m-HfO2, titanium substituting for hafnium paired with yttrium substituting for hafnium, charge 0, spin 1/2, about C1 symmetry, nucleus: Ti with 6 O at 1.84 to 2.15 Å, part of the defect, 2.79 Å from the atom with the most spin by r2SCAN on HSE06 geometries (remark: a lower, rearranged state exists) => spin density integrated over the atom's Voronoi cell -0.020 electrons